DFT results

Compound	Symmetry	System	Method	Theoretical band gap [eV]
As$_2$O$_6$Ra	P$\bar{3}$1m, trigonal	(10$\bar{1}$1) face, 10.4 Å film	rMS-RPBEl	3.52
Al$_3$AsGa$_2$Sb$_4$	Cm, monoclinic	-	sX-LDA	0.80